Within r²SCAN, a Ga atom (bonded to 4 O at 1.82 to 1.90 Å) in melt-quenched amorphous InGaZnO4 (quench rate 3 K/ps) (defect-free, quenched sample 3) (remark: such values missed their lab check; a learned potential made the glass) is found to have a ⁷¹Ga quadrupolar coupling constant C_Q of 18.8 MHz and a η (EFG) of 0.47.